## GaAl(AsO4)2 (P2_1/m, monoclinic)
HSE results
formation energy from the elements: -1.78 eV per atom

## CeYH4 (P4/mmm, tetragonal)
r²SCAN results
energy required to liberate one H2 molecule: 1.99 eV per molecule
first-step weight loss due to H2 release: 0.86 %

## In2GeTe4 (I4, tetragonal)
r2SCAN+rVV10 results
net magnetization: 0.00 μB per atom

## Co7Pt6 (R-3m, rhombohedral)
r²SCAN results
D_calc: 15.48 g/cm³
formation energy with respect to competing phases: 40 meV atom⁻¹
E_coh: 5.26 eV per atom
total density of states (TDOS) at E_F: 0.74 per eV per atom

## Cr5Nb2W2O18 (P4_2nm, tetragonal)
r2SCAN+U results
net magnetization: 0.15 μB per atom

## Na4PbTi3(CN2)8 (R-3m, rhombohedral), double counting: fixed, bands: r2scan, kelvin: 600
r2SCAN+DMFT at 600 K with a fixed double counting, paramagnetic results
PM-state E_gap (DMFT): 0.0 eV
maximum persistent local magnetic moment along one axis in the paramagnetic state (DMFT): 0.49 μB
max. local √⟨m_z²⟩ (DMFT): 1.38 μB

## AgMn2AlTe4 (I-42m, tetragonal)
HSE results
theoretical minimum vertical gap between the valence and conduction bands: 2.77 eV
theoretical fundamental gap including spin–orbit effects: 2.45 eV

## GeMoO5 (P-1, triclinic)
r2SCAN+rVV10 results
D_calc: 5.54 g/cm³
formation energy with respect to competing phases: 35 meV atom⁻¹
E_coh: 5.45 eV per atom